Calculated properties

r2SCAN+rVV10 gives the reaction O-H* + InCp → O-In* + CpH (InCp = (cyclopentadienyl)indium) at a full inhibitor layer of (dimethylamino)trimethylsilane (bound by SiMe3(NMe2) + H* → SiC3H9* + C2H7N; 2.5 per nm²), less one molecule per cell, on amorphous HfO2 surface with an OH density of 6.7 nm⁻² (lateral cell area: 1.19 nm²) (remark: one patch of a glass that a learned potential made) an atoms-in-molecules (AIM) charge of the reacting O atom at the transition state of -1.32 e, an atoms-in-molecules (AIM) charge of the reacting H atom at the transition state of 0.43 e, an atoms-in-molecules (AIM) charge of the reacting In atom at the transition state of 0.75 e and an atoms-in-molecules (AIM) charge of the reacting C atom at the transition state of -0.21 e.